Computed values

When ScInGa2O6 (R3) is calculated with DFT (PBE) (remark: doubtful), the direction-averaged hole mass mh (harmonic mean) is 2.078 m0. We ran PET-OMat-S (machine-learned potential) on Y2Ru2GeSi (Pmn21) (remark: without LO-TO splitting) and found that its highest optical phonon frequency at Γ is 330 cm-1. When WMoSeTe2S (P3m1) (+1.5% biaxial strain in the (0001) plane) is calculated with DFT (PBEsol) (remark: doubtful: the gap is so narrow that the bands may be inverted), the electron band mass is 0.83 m0. We ran rSCAN on ordered RuGe0.25Si0.75 (R3) and found that its calculated band gap is 0.23 eV.